ordered In₀.₆Ga₀.₄As₀.₈Sb₀.₂ [Cm] was studied in PBEsol+D3 (remark: doubtful: it includes the strain energy of another functional's geometry), where its ΔEf equals -0.2 eV atom⁻¹.
Y₄CN [Imma] was studied in HSE06, where its density of states N(E) averaged over approximately EF ± 0.4 eV equals 0.503 states/eV per atom.
Within vdW-DF-cx, the (0001) face of Ag₂Cu₅ [R3̄m] (d_slab = 14.8 Å) is found to have a calculated Eg of 0.0 eV.
Within PBEsol, Ta₆IrRh [Pm3̄] is found to have a density of states N(E) averaged over approximately EF ± 0.4 eV of 0.614 states/eV per atom and a mixing energy relative to Ta₃Ir and Ta₃Rh in the Pm3̄n structure of 0.502 meV atom⁻¹.
Within WC, the (001) face of scheelite-type LuPO₄ (d_slab = 11.0 Å) (remark: doubtful: it includes the strain energy of another functional's geometry) is found to have a surface energy per unit area of 0.9 J m⁻².
Within PBEsol, a (110)-oriented slab of Zr₄FeAg (approximately 9 Å thick, with Hf on the outermost Zr sites) is found to have an average distance from each atom to its closest neighbor of 2.620 angstrom, a thickness excluding van der Waals radii of 8.269 angstrom and a first-neighbor distance from a substitutional site to the film's host atoms of 2.384 angstrom.
Within SevenNet-0 (machine-learned potential), the (100) face of BaLaFeO₄ [I4mm] (d_slab = 7.5 Å) is found to have a surface energy per unit area of 0.7 J m⁻².
Zr₃MoHf₂Ta₂C₄N₄ [C2/m] was studied in PBEsol, where its V/N equals 11 Å^3/atom.
Within r²SCAN, a Ti-on-Nb substitution in Ta₂NbSb [P4₂/mmc] (sublattice concentration 1/8) is found to have a ΔE_sub of 0.0 eV.
A La-on-Ba substitution in Ba₂OsHO₆ [Cm] (sublattice concentration 1/10) was studied in mBEEF (remark: not the ground state), where its total spin moment per cell equals 6 μB and its maximum local spin moment equals 0.879 μB.
Within HSE06, a Ta-on-Ca substitution (14-fold site) in SrCa₈Mg₄ [C2/m] (sublattice concentration 1/16) (remark: doubtful: it includes the strain energy of another functional's geometry) is found to have a ΔE_sub of 4.0 eV.
Within PBEsol, the (11-20) surface of Ru3RhCo3 [R3m] (3.9 Å film) is found to have a surface energy per unit area of 3.0 J m⁻².
Within vdW-DF-cx, IrPdNi₄Ge₄Si₂ [I4mm] is found to have a density of states N(E) averaged over approximately EF ± 0.4 eV of 0.488 states/eV per atom and a mixing energy relative to PdNi₂Ge₂Si and IrNi₂Ge₂Si in the P4mm structure of -3.803 meV atom⁻¹.
The (11-20) surface of HfZrCS [R3m] (6.7 Å film) was studied in r²SCAN, where its work function equals 3.5 eV.
Sc₂TiGa₉ [P4/mmm] was studied in PBEsol, where its density of states N(E) averaged over approximately EF ± 0.4 eV equals 0.401 states/eV per atom.
Within r²SCAN, an Ir-on-Al substitution in FeSi-type PtAl (sublattice concentration 1/32) is found to have an a-axis length of 4.885 angstrom, a ⟨d⟩ from the doped site to its 7 NNs of 2.738 angstrom and an atomic volume change ΔΩ/Ω0 of 0.352 %.